DFT results

Crystal & Space group & System & lab value & Method & Remark & Magnetic moment [Bohr magnetons per atom] \\
\hline
iron tetraboride (10$\bar{1}$0) surface & P6$_3$/mmc, No. 194 & 7.4 Å thick film & - & r²SCAN & - & 0.19 \\
VRu$_3$Ge$_2$ (vanadium ruthenium germanide) & P4/mmm, No. 123 & - & - & r²SCAN & - & 0.17 \\
O3-cobalt(IV) oxide & - & free-standing 2D crystal, N = 2 layers & - & HSE06+D3(BJ) & - & 0.33 \\
triiron silicide (0001) surface & P6$_3$/mmc, No. 194 & 8.1 Å thick film & - & r²SCAN & - & 1.90 \\
Co-Ni-Al compound Co$_2$NiAl$_3$ & Cmmm, No. 65 & - & - & vdW-DF2 & - & 0.16 \\
Co-Pt compound CoPt$_3$ & R$\bar{3}$m, No. 166 & (10$\bar{1}$0)-oriented surface, 7.8 Å thick film & - & GGA-PBEsol & - & 0.67 \\
CoNiSi (cobalt nickel silicide) & Pnma, No. 62 & (110)-oriented surface, 5.9 Å thick film & - & HSE03 & - & 0.57 \\
Hf-Mn-Rh compound Hf$_5$MnRh$_4$ & P4/mmm, No. 123 & (110)-oriented surface, 9.0 Å thick film & - & r²SCAN & - & 0.27 \\
Co2Pt4Ni3 & C2/m & - & - & GGA-PBEsol & - & 0.78 \\
Mn$_2$VGeN & I4/mcm, No. 140 & - & - & LAK & doubtful & 1.09 \\
americium monophosphide (110) surface & Fm$\bar{3}$m, No. 225 & 6.0 Å thick film & - & PBEsol+SOC & - & 2.85 \\
Sr$_2$TiRuO$_6$ (strontium titanium ruthenium oxide) & Fm$\bar{3}$m, No. 225 & - & - & MS-PBEl & - & 0.20 \\
Fe-Co-Ni compound Fe$_3$CoNi & P4mm, No. 99 & (110)-oriented surface, 6.9 Å thick film & - & vdW-DF-C09 & - & 2.02 \\
Mo-Mn-Al compound MoMn$_2$Al & - & (110) surface slab, thickness of about 8 Å, with substitution of the outermost Al by In & - & GGA-PBEsol & - & 0.57 \\
MnVSn$_2$Se$_8$ (manganese vanadium tin selenide) & P$\bar{1}$, No. 2 & - & - & rVV10 & not the ground state; doubtful: it relaxed to a cell whose proportions differ from the given one's by over 8% & 0.30 \\
Ta-Fe compound Ta$_5$Fe & P4/mmm, No. 123 & (101)-oriented surface, 12.1 Å thick film & - & r2SCAN+rVV10 & - & 0.13 \\
Gd-Hg compound GdHg & Pm$\bar{3}$m, No. 221 & (110)-oriented surface, 10.4 Å thick film & - & r²SCAN & - & 3.96 \\
Co-Ni compound CoNi$_4$ & R$\bar{3}$m, No. 166 & (10$\bar{1}$1)-oriented surface, 6.3 Å thick film & - & GGA-PBEsol & - & 0.91 \\
Ti-Co-Ni-Ga compound TiCoNiGa & F$\bar{4}$3m, No. 216 & (110)-oriented surface, 4.1 Å thick film & - & r²SCAN & - & 0.03 \\
Ni-Cu-Au compound Ni$_8$CuAu$_2$ & C2/m, No. 12 & - & - & GGA-PBEsol & - & 0.37 \\
TiVO$_4$ (titanium vanadium oxide) & Pmma, No. 51 & (100)-oriented surface, 5.7 Å thick film & - & r2SCAN+D3(BJ)-ATM & - & 0.17 \\
ilmenite-type sodium manganese trichloride (10$\bar{1}$1) surface & - & 21.6 Å thick film & - & r2SCAN+rVV10 & - & 1.00 \\
HfMn$_2$O$_3$ (hafnium manganese oxide) & P$\bar{6}$2c, No. 190 & - & - & HSE03 & - & 1.35 \\
Ni & R-3m & - & Ni (Fm-3m): saturation moment per atom 0.6 μB (bulk value) & HSE & - & 0.82 \\
Fe-Co-Pd compound Fe$_3$Co$_2$Pd & P4/mmm, No. 123 & (101)-oriented surface, 10.4 Å thick film & - & HSE & - & 2.30 \\
vanadium metal & - & (111) surface slab, thickness of about 8 Å, with substitution of the outermost V by Ti & - & LDA & - & 0.00 \\
Fe-Au compound Fe$_8$Au & C2/m, No. 12 & - & - & r²SCAN & - & 2.41 \\
LiPrGe (lithium praseodymium germanide) & P$\bar{6}$2m, No. 189 & (10$\bar{1}$0)-oriented surface, 6.2 Å thick film & - & r²SCAN & doubtful: the cell isn't fully relaxed & 0.68 \\
Ca$_2$MnO$_3$ (calcium manganese oxide) & Immm, No. 71 & - & - & LDA & - & 0.83 \\
Fe-Ga compound Fe$_3$Ga$_2$ & - & (10$\bar{1}$1) surface slab, thickness of about 8 Å, with substitution of the outermost Fe by Cu & - & r²SCAN & - & 1.16 \\
Fe-Co-Ni compound FeCoNi$_2$ & P$\bar{3}$m1, No. 164 & (10$\bar{1}$0)-oriented surface, 6.4 Å thick film & - & r²SCAN & - & 1.53 \\
Co-Ni compound Co$_3$Ni & Pmmn, No. 59 & - & - & r2SCAN+rVV10 & - & 1.50 \\